First-principles data

## La2 Li1 Ni1 Sn4 [Amm2], in the unit cell of La2NiLiGe4
GGA-PBEsol results
density of states N(E) averaged over approximately EF ± 0.2 eV: 0.327 states/eV per atom

## Bi1 Lu2 O2 [I4/mmm], under 16 GPa pressure
GGA-PBEsol results
density of states N(E) averaged over approximately EF ± 0.2 eV: 0.106 states/eV per atom

## Cd1 Se3 Sn2 [Immm]
LDA results
density of states N(E) averaged over approximately EF ± 0.2 eV: 0.099 states/eV per atom

## Ba1 Ca2 Hg4 [Immm]
GGA-PBEsol results
density of states N(E) averaged over approximately EF ± 0.2 eV: 0.708 states/eV per atom

## Al6 Mg1 Sc1 [P4/mmm], ε_biax = +1% in the (001) plane, all other strains zero
WC results
density of states N(E) averaged over approximately EF ± 0.2 eV: 0.429 states/eV per atom

## Al1 As3 In2 [P-3m1]
GGA-PBEsol results
remark: doubtful
density of states N(E) averaged over approximately EF ± 0.2 eV: 0.482 states/eV per atom

## Ge2 Ti1 V1 [Pmm2], (100) in-plane biaxial strain of -1.5%
GGA-PBEsol results
density of states N(E) averaged over approximately EF ± 0.2 eV: 0.667 states/eV per atom
mean magnitude of the group velocity on the Fermi surface: 3.743 10⁵ m/s
strain-induced change in total energy: 4.797 meV atom⁻¹
mean in-plane stress (negative in compression): -2.828 GPa

## Ag2 Ni1 Sn1 [P4/nmm]
LDA results
density of states N(E) averaged over approximately EF ± 0.2 eV: 0.458 states/eV per atom

## VSn2S6 [C2/m]
r²SCAN results
density of states N(E) averaged over approximately EF ± 0.2 eV: 0.137 states/eV per atom
spin polarization near the Fermi level: 82.18 %
maximum spin magnetic moment on a single atom: 1.129 μB

## Pb2SnZnTe4 [P4/mmm]
GGA-PBEsol results
density of states N(E) averaged over approximately EF ± 0.2 eV: 0.232 states/eV per atom

## TiZr2C2 [Immm], +3% biaxial strain in the (001) plane, other dimensions held
r²SCAN results
density of states N(E) averaged over approximately EF ± 0.2 eV: 0.515 states/eV per atom
strain-induced change in total energy: 34.16 meV atom⁻¹
mean in-plane stress (negative in compression): 11.80 GPa

## O2 Se1 Y4 [R-3m], ε_biax = +1% in the (11-20) plane, all other strains zero
r2SCAN+SOC results
density of states N(E) averaged over approximately EF ± 0.2 eV: 0.432 states/eV per atom

## Al2 Au1 Zn3 [R-3m], in the unit cell of Mg2AuZn3
r²SCAN results
density of states N(E) averaged over approximately EF ± 0.2 eV: 0.358 states/eV per atom

## Ce1 Ni1 [Cmcm]
HISS results
density of states N(E) averaged over approximately EF ± 0.2 eV: 0.609 states/eV per atom
mean magnitude of the group velocity on the Fermi surface: 3.286 10⁵ m/s

## Mo1 Nb1 Se6 W1 [Cm], (010) in-plane biaxial strain of -2%
HSE12 results
density of states N(E) averaged over approximately EF ± 0.2 eV: 0.286 states/eV per atom

## ordered Si0.5Ge0.5 [I-4m2], in the unit cell of SiSn
r²SCAN results
density of states N(E) averaged over approximately EF ± 0.2 eV: 0.432 states/eV per atom
mean magnitude of the group velocity on the Fermi surface: 11.88 10⁵ m/s

## Cr1 N3 V1 Zr1 [P3m1], (0001) in-plane biaxial strain of -0.75%
r²SCAN results
density of states N(E) averaged over approximately EF ± 0.2 eV: 0.393 states/eV per atom
spin polarization near the Fermi level: 46.22 %
maximum spin magnetic moment on a single atom: 2.547 μB

## C1 Mg1 Ti2 [R-3m]
vdW-DF-cx results
density of states N(E) averaged over approximately EF ± 0.2 eV: 0.564 states/eV per atom
mean magnitude of the group velocity on the Fermi surface: 2.592 10⁵ m/s

## Ta2Au2C [R-3m]
vdW-DF-cx results
density of states N(E) averaged over approximately EF ± 0.2 eV: 0.528 states/eV per atom

## F6 Nb1 Sr1 [Fm-3m], uniaxially strained by -3.6% along [110]
WC results
density of states N(E) averaged over approximately EF ± 0.2 eV: 1.774 states/eV per atom

## Al3 Ni2 Ru1 [P4/mmm]
r²SCAN results
density of states N(E) averaged over approximately EF ± 0.2 eV: 0.337 states/eV per atom

## Co4 Ir1 Ta1 [F-43m]
GGA-PBEsol results
density of states N(E) averaged over approximately EF ± 0.2 eV: 1.646 states/eV per atom
spin polarization near the Fermi level: -57.19 %
G_VRH: 112.8 GPa
modulus of elasticity (Hill average): 294.4 GPa
elastic stiffness coefficient c11: 402.1 GPa
elastic stiffness coefficient c12: 178.0 GPa

## Mn4NiAl5 [P4/mmm]
v2-sregTM results
density of states N(E) averaged over approximately EF ± 0.2 eV: 0.486 states/eV per atom
spin polarization near the Fermi level: -27.59 %
maximum spin magnetic moment on a single atom: 2.472 μB

## TaRh3B [Pm-3m], on the lattice of HfRh3B
HSE06 results
density of states N(E) averaged over approximately EF ± 0.2 eV: 0.934 states/eV per atom